Simulation summary

Compound & Theory & Remark & Kubo-Greenwood resistivity at 300 K [μΩ cm] \\
\hline
melt-quenched amorphous Ti3Zr2 & DFT-r2SCAN & a learned potential made the glass; some cells are partly ordered & 167 \\
melt-quenched amorphous Zr-Ta-Cu (19 at.% Ta and 10 at.% Cu, balance Zr) & DFT-r2SCAN & a learned potential made the glass; some cells are partly ordered & 147 \\
melt-quenched amorphous Zr-Si-Al (31 at.% Si and 19 at.% Al, balance Zr) & DFT-r2SCAN & a learned potential made the glass & 229 \\
melt-quenched amorphous W-Ti-Al (17 at.% Ti and 15 at.% Al, balance W) & DFT-r2SCAN & a learned potential made the glass; some cells are partly ordered & 162 \\
melt-quenched amorphous Zr-Ni-Al (26 at.% Ni and 7 at.% Al, balance Zr) & DFT-r2SCAN & a learned potential made the glass & 169 \\
melt-quenched amorphous Zr-Au-Cu (19 at.% Au and 10 at.% Cu, balance Zr) & DFT-r2SCAN & a learned potential made the glass & 172 \\
melt-quenched amorphous Ni-B-W (38 at.% B and 12 at.% W, balance Ni) & DFT-r2SCAN & a learned potential made the glass & 175 \\
melt-quenched amorphous W-B (36 at.% B, balance W) & DFT-r2SCAN & a learned potential made the glass & 169 \\